DFT results

We ran r²SCAN+rVV10 on aminated m-HfO2(001) (3.8 bridging NH2, 3.8 bridging OH per nm²) with adsorbed SiF4 (molecular adsorption, coverage 0.95 nm⁻²) (remark: the surface is metastable, as it has a lower form) and found that its shortest bond length between an F atom of the adsorbate and an Hf atom of the surface is 2.24 Å, its shortest bond length between an Si atom of the adsorbate and an O atom of the surface is 1.71 Å, its shortest N-H···F hydrogen bond length, from surface H to acceptor F is 1.96 Å and its largest-magnitude change in Si-F bond length on adsorption (signed) is 0.246 Å.